Simulation summary

r²SCAN predicts that the (0001) surface of EuZnSi (space group P63/mmc) has a surface energy of 1.15 J/m².
r²SCAN gives a (112)-oriented surface of Ba₂O(SO₄) (space group No. 140) (remark: perhaps lowered by a distortion) a surface energy of 0.65 J/m².
r²SCAN gives a (104)-oriented surface of SrIr₂GaSi (space group No. 129) a surface energy of 1.40 J/m².
r²SCAN predicts that a (0001)-oriented surface of WRu₇ (space group No. 187) has a surface energy of 2.78 J/m².
r²SCAN predicts that a (14-50)-oriented surface of Sc₃TiO₆ (space group No. 148) (remark: may be polar) has a surface energy of 1.51 J/m².
r²SCAN predicts that the (10-11) surface of ZrPdPb (space group P63/mmc) (remark: perhaps lowered by a distortion) has a surface energy of 1.13 J/m².
r²SCAN predicts that the (111) surface of Ti4Zn2O (space group Fd-3m) has a surface energy of 1.90 J/m².
r²SCAN gives a (10-10)-oriented surface of Ni₂ZnSi₂ (space group No. 164) (no spin) a surface energy of 1.46 J/m².
r²SCAN predicts that a (100)-oriented surface of MnAl₅ (space group No. 12) has a surface energy of 0.96 J/m².
r²SCAN gives a (210)-oriented surface of pyrochlore Gd₂Ru₂O₇ (remark: may be polar) a surface energy of 1.72 J/m².
r²SCAN predicts that a (131)-oriented surface of V₂Cr₂C₃ (space group No. 63) has a surface energy of 2.18 J/m².
r²SCAN predicts that the (101) surface of Na2MnSnS4 (space group I-4) has a surface energy of 0.42 J/m².